HSE06 predicts that Cs2Cd3ScF12 [R-3m] has a sizes of the largest moments within atomic spheres (F) of 0.13 μB. r2SCAN gives Ti3Ni2In3 [P-62m] a bulk modulus of 123 GPa. r²SCAN shifted to the HSE06 gap with spin–orbit coupling predicts that Ca3MgTe4 [Cmmm] has a refractive index at 589 nm (along a) of 2.71, a refractive index at 589 nm (along b) of 2.70 and a refractive index at 589 nm (along c) of 2.71. r2SCAN predicts that Ca2Ru2As2N [C2/m] has an electrons per atom (filled shells, Ru 4d) of 7.2, a band centre from the Fermi level (filled shells, Ru 4d) of -3.22 eV, an electrons per atom (filled shells, As 4s) of 1.7, a band centre from the Fermi level (filled shells, As 4s) of -11.96 eV, an electrons per atom (filled shells, As 4p) of 3.9 and a band centre from the Fermi level (filled shells, As 4p) of -4.04 eV. r2SCAN predicts that VMoCr2 [Fm-3m] has an interband ε2 (3 eV) of 32 and an interband ε2 (5 eV) of 14. HSE06 predicts that K2MgH4 [I4/mmm] has a computed band gap of 4.51 eV. r2SCAN gives Zn4MnSe4S [Imm2] a formation energy of -0.89 eV/atom. r²SCAN+U+rVV10 gives MoBrCl3 [P-1] a largest spin moment within a sphere of 1.44 μB.